| crystal | symmetry | case | observed | functional | remark | total magnetic moment per atom [μ_B/atom] |
|---|---|---|---|---|---|---|
| Fe8Pt6CoPd | P-1 | at 15 GPa | - | r2SCAN | - | 1.83 |
| CaSc2FeSe6 | R-3 | - | - | mTASK | - | 0.48 |
| tetragonal Au₂Ti | I4/mmm, No. 139 | - | - | AM05 | doubtful: the smearing may have much effect on the result | 0.07 |
| cubic AlRuCrHf | F4̄3m, No. 216 | +0.8% biaxial strain in the (111) plane | - | r²SCAN+SOC | - | 0.75 |
| orthorhombic CrV₂TiN₄ | Imma, No. 74 | Imma order with 62% unlike pairs | - | r2SCAN | doubtful: the run may have ended in a false, metastable or unconverged electronic or spin state | 0.61 |
| tetragonal Pd₂GdSi₂ | I4/mmm, No. 139 | - | - | HSE03 | - | 1.42 |
| D022 GaMn₃ | I4/mmm, No. 139 | - | saturation moment per atom = 0.25 μB (tetragonal D0_22, approximate value) | TASK | not the ground state | 2.49 |
| tetragonal Co₄Hf₅Ge | P4/mmm, No. 123 | - | - | PBEsol | doubtful | 0.15 |
| cubic AlFeRu₂ | Fm3̄m, No. 225 | spins tetrahedral | - | PBEsol | - | 0.00 |
| TiFe2Ga | Fm-3m | -0.75% biaxial strain in the (001) plane | - | r2SCAN | doubtful | 0.91 |
| monoclinic TiTa₂O₆ | C2/m, No. 12 | C2/m order with 67% unlike pairs | - | HSE06 | - | 0.22 |
| cubic GaMnCu₂ | Fm3̄m, No. 225 | spins tetrahedral | - | PBEsol | doubtful | 0.00 |
| monoclinic NiSn₂SrF₈ | P2/m, No. 10 | - | - | PBEsol+SOC | - | 0.17 |
| tetragonal FeCoCaGe₂ | I4̄m2, No. 119 | on the lattice of CaIrFeGe2 | - | PBEsol | - | 0.09 |
| cubic Fe₄ReV | F4̄3m, No. 216 | - | - | r2SCAN | - | 1.71 |
| tetragonal AlFeGe | I4mm, No. 107 | - | - | WC | - | 0.32 |